Computed values

Formula & Space group & Method & Remark & Highest zone-center phonon [cm⁻¹] \\
\hline
Na2CdSTe & P3m1 & PBEsol & without LO-TO splitting & 252 \\
tetragonal WRh$_{2}$Cu & I4/mmm & PET-OMAD-S (machine-learned potential) & without LO-TO splitting & 234 \\
cubic YScAgCu & F-43m & PBEsol & without LO-TO splitting & 190 \\
orthorhombic Al$_{3}$As$_{2}$Sb & Pmn2$_{1}$ & PBEsol & without LO-TO splitting & 367 \\
tetragonal Mn$_{2}$Co & I4$_{1}$/amd & MACE-MPA-0 (machine-learned potential) & not the ground state; without LO-TO splitting & 194 \\
CsLiSnCl6 & P312 & PBEsol & without LO-TO splitting & 315 \\
tetragonal MoRh$_{2}$Zn & P4/mmm & LDA & without LO-TO splitting & 258 \\
monoclinic Sr$_{3}$Au$_{2}$Ga$_{4}$ & C2/m & PBEsol & without LO-TO splitting & 187 \\
orthorhombic CaBiO$_{2}$I & Cmcm & PBEsol & without LO-TO splitting & 530 \\
tetragonal RhAuCu$_{2}$ & P4/mmm & LDA & without LO-TO splitting & 251 \\
Hf4Sb2AsP & P-3m1 & PET-OMAD-S (machine-learned potential) & without LO-TO splitting & 376 \\
orthorhombic Ta$_{5}$Ru$_{6}$Cu & Immm & PET-OMat-S (machine-learned potential) & without LO-TO splitting & 205 \\